| formula | space group | system | method | remark | highest optical phonon frequency at Γ [cm⁻¹] |
|---|---|---|---|---|---|
| orthorhombic Au$_{3}$PS$_{4}$ | Pmn2$_{1}$ | - | PBEsol | doubtful: it relaxed to a cell whose proportions differ from the given one's by over 8%; without LO-TO splitting | 534 |
| tetragonal MgCd$_{4}$O$_{5}$ | I4/m | +2% equibiaxial strain in (100) | r2SCAN | without LO-TO splitting | 457 |
| trigonal MoCu$_{2}$Au$_{2}$ | P$\bar{3}$m1 | at the lattice parameters of MoPd$_{2}$Au$_{2}$ | HSE06 | without LO-TO splitting | 206 |
| trigonal CaVZnF$_{6}$ | P312 | +3.6% equibiaxial strain in (0001) | AM05 | without LO-TO splitting | 421 |
| monoclinic CuC$_{4}$N$_{2}$H$_{4}$Cl$_{2}$ | C2/m | external pressure of 6 GPa | r²SCAN+D3(BJ) | without LO-TO splitting | 3275 |
| rhombohedral Sc$_{3}$In$_{2}$Al$_{2}$N$_{7}$ | R$\bar{3}$m | +1% equibiaxial strain in (0001) | PET-OMat-S (machine-learned potential) | without LO-TO splitting | 638 |
| rhombohedral Ba$_{2}$SSe | R$\bar{3}$m | - | r2SCAN | without LO-TO splitting | 190 |
| trigonal BaSr$_{2}$ZrAl$_{2}$O$_{9}$ | P$\bar{3}$m1 | - | PET-OMat-S (machine-learned potential) | without LO-TO splitting | 746 |